r2SCAN run on ordered Mg0.75Zn0.25O (R-3m), H_O (next to 6 Mg), substituted fraction x = 1/36 finished: theoretical width of the largest electronic gap close to E_F = 3.829 eV, theoretical HOMO-LUMO gap = 0.000 eV
LDA run on (100)-oriented TiNbO4 surface (Cmmm), slab thickness = 6.6 Å (remark: doubtful: it includes the strain energy of another functional's geometry) finished: E_surf = 0.94 J m⁻²
PET-OMat-S+D3(BJ) (machine-learned potential) run on InGa3Se4 (P3m1), Pb substituting for Ga (site 3 of 3), 1 in 12 finished: energy of substitution = 1.32 eV
PBEsol run on Mg2Hg2STe3 (Pmm2) finished: average volume per atom = 31.2 Å³ per atom